Calculated properties

With r2SCAN, with a core hole, we obtain for TlZrN2 (P63/mmc) (element: Zr) a mean Zr 3d5/2 binding energy with a core hole of 179.10 eV and a range of the Zr 3d5/2 binding energies over the sites of 0.00 eV.